In2O3 (C2/m), +3% biaxial strain in the (001) plane by HSE => theoretical E$_g$ (direct) 2.136 eV; vs expt.: unstrained In2O3 (cubic, Ia-3): band gap 2.8 eV (direct)
C$_7$H$_3$ClN$_2$O$_2$ (P-1) by DSH => theoretical E$_g$ (direct) 5.608 eV
RuMn$_2$C$_6$As$_6$ (P-31m) by r²SCAN (remark: not the ground state) => theoretical E$_g$ (direct) 0.839 eV
MgSr$_2$H$_6$ (P-3m1), +2% uniaxial deformation along [11-20], cell otherwise fixed by GGA-PBEsol => theoretical E$_g$ (direct) 2.825 eV
B$_4$P$_2$BiSb (P3m1) by HSE (remark: doubtful) => theoretical E$_g$ (direct) 0.609 eV
SnIn$_2$BaO$_6$ (R-3) by DSH => theoretical E$_g$ (direct) 5.481 eV
PtN2 (Pa-3), -0.5% biaxial strain in the (111) plane by HSE => theoretical E$_g$ (direct) 2.922 eV, hole effective mass (harmonic mean over directions) 0.290 m_e, E$_{strained}$ − E$_{unstrained}$ 0.878 meV atom⁻¹, mean biaxial stress (tension positive) -3.098 GPa
C4H12I4N2 (P-1), at 4 GPa by GGA-PBEsol => theoretical E$_g$ (direct) 1.655 eV